Calculated properties

1. gas-phase ion-pair formation e⁻ + ZnMeI → ZnMe⁺ + I⁻ + e⁻: B2GP-PLYP-D3(BJ)//ωB97X-D3(BJ) (remark: not checked against measurements) 0 K thermochemical limit for the reaction 7.77 eV
2. dissociative electron attachment to gas-phase WClBr yielding Cl⁻ and WBr: CCSD(T)//ωB97X-D3(BJ) (remark: not checked against measurements; a ground state's spin is unsure) 0 K thermochemical limit for the reaction 0.95 eV
3. gas-phase dissociative ionization e⁻ + Te(NMe2)(OH) → Te(OH) + NMe2⁺ + 2 e⁻: PBE0-D3(BJ)//ωB97X-D3(BJ) (remark: not checked against measurements; a ground state's spin is unsure; the ion is taken intact, though it has a lower isomer) 0 K thermochemical limit for the reaction 10.59 eV
4. the gas-phase ion-pair formation e⁻ + CHCl2Br → CHClBr⁺ + Cl⁻ + e⁻: B2GP-PLYP-D3(BJ)//ωB97X-D3(BJ) (remark: not checked against measurements) 0 K thermochemical limit for the reaction 7.70 eV
5. the gas-phase dissociative ionization e⁻ + GeCp(OH) → Ge(OH) + Cp⁺ + 2 e⁻: PBE0-D3(BJ)//ωB97X-D3(BJ) (remark: not checked against measurements) 0 K thermochemical limit for the reaction 11.06 eV
6. dissociative ionization of gaseous Rh(NH<sub>2</sub>)<sub>2</sub> to Rh(NH<sub>2</sub>)⁺ + NH<sub>2</sub> + 2e⁻ by electron impact: B2GP-PLYP-D3(BJ)//ωB97X-D3(BJ) (remark: not checked against measurements) 0 K thermochemical limit for the reaction 10.43 eV
7. dissociative ionization of gaseous W(C<sub>2</sub>H<sub>4</sub>)(CO)<sub>4</sub> to W(C<sub>2</sub>H<sub>4</sub>)(CO)<sub>3</sub>⁺ + CO + 2e⁻ by electron impact: B2GP-PLYP-D3(BJ)//ωB97X-D3(BJ) (remark: not checked against measurements) 0 K thermochemical limit for the reaction 9.76 eV
8. gas-phase ion-pair formation e⁻ + HfCl(OMe) → Hf(OMe)⁺ + Cl⁻ + e⁻: PBE0-D3(BJ)//ωB97X-D3(BJ) (remark: not checked against measurements; the spin-orbit correction may lower a closed shell slightly too much) 0 K thermochemical limit for the reaction 7.73 eV
9. gas-phase dissociative electron attachment e⁻ + c-C4H3F5 → C4H2F5⁻ (SMILES FC1[CH]C(F)(F)C1(F)F) + H, parent molecule: 1,1,2,2,3-pentafluorocyclobutane: B2GP-PLYP-D3(BJ)//ωB97X-D3(BJ) (remark: not checked against measurements) 0 K thermochemical limit for the reaction 1.66 eV
10. gas-phase dissociative ionization e⁻ + Si(OH)(OtBu) → Si(OH) + OtBu⁺ (rearranged) + 2 e⁻: r2SCAN-D4//ωB97X-D3(BJ) (remark: not checked against measurements) 0 K thermochemical limit for the reaction 10.55 eV
11. dissociative electron attachment to gas-phase CrOBr<sub>2</sub> yielding Br⁻ and CrOBr: r2SCAN-D4//ωB97X-D3(BJ) (remark: not checked against measurements) 0 K thermochemical limit for the reaction -0.06 eV
12. gas-phase dissociative electron attachment e⁻ + InMe2(NMe2) → InMe(NMe2)⁻ + CH3: r2SCAN-D4//ωB97X-D3(BJ) (remark: not checked against measurements) 0 K thermochemical limit for the reaction 0.89 eV